Computed values

| Crystal | Case | Functional | Remark | Result |
|---|---|---|---|---|
| methylated amorphous SiO2 as a model for SiOCH, with 2.8 Si–CH3 nm⁻² and 1.4 OH nm⁻² | reaction Co(CO)3(NO) → Co(CO)2(NO)* + CO at a full inhibitor layer of (dimethylamino)trimethylsilane (bound by SiMe3(NMe2) + H* → SiC3H9* + C2H7N; 0.7 per nm²), in-plane cell area 1.45 nm², pressure of the gas 10 Pa | transition-state theory on ωB97M-V//r2SCAN+rVV10 | not checked against measurements; from a constrained structure, not a true saddle; its electronic state is in doubt; one patch of a glass that a learned potential made; the slab may have a lower form; with estimated vibrations | Ea(from adsorbed state, 250 °C) in the Arrhenius rate law 1.05 eV; log10 of the forward rate constant from the adsorbed state (s⁻¹) at 250 °C 3.1; log kb (base 10, backward reaction, s⁻¹) at 250 °C 11.5; log10 of the fraction of impinging molecules that react at 250 °C -9.1 |
| amorphous HfO2 with 6.7 OH per nm², carrying the product of O-H* + Ru(EtCp)(dmpd) → O-Ru(EtCp)* + Hdmpd | reaction Ru(EtCp)* + H2 → RuH* + EtCpH, 1.19 nm² cell, gas at 10 Pa | transition-state theory on optB88-vdW//r2SCAN+rVV10 | not checked against measurements; from a constrained structure, not a true saddle; one patch of a glass that a learned potential made; the reference surface relaxed to a lower form; with estimated vibrations | Ea(from adsorbed state, 250 °C) in the Arrhenius rate law 0.66 eV; log10 of the forward rate constant from the adsorbed state (s⁻¹) at 250 °C 6.5; log10 of the fraction of impinging molecules that react at 250 °C -26.3 |
| clean TiN(100) | reaction MoO2(acac)2 → C10H13MoO6* + H* (by C-H scission, on the surface's metal atoms; MoO2(acac)2 = bis(acetylacetonato)dioxomolybdenum), in-plane cell area 1.78 nm², pressure of the gas 10 Pa | transition-state theory on optB88-vdW//r2SCAN+rVV10 | r2SCAN+rVV10 missed its lab check on sticking probabilities; crowded by its periodic images; the adsorbed molecule has a nearly broken bond; with estimated vibrations | Ea(from adsorbed state, 250 °C) in the Arrhenius rate law 1.06 eV; log10 of the forward rate constant from the adsorbed state (s⁻¹) at 250 °C 2.1 |